Calculated properties

Calculations on Y2Ga4ScAlN8 (space group P3m1, trigonal) with DFT-PBEsol (remark: doubtful: the cell and its end members may not have kept one structure) yield an energy of mixing from YGa2AlN4 and YGa2ScN4 in the P3m1 structure of 5.601 meV/atom.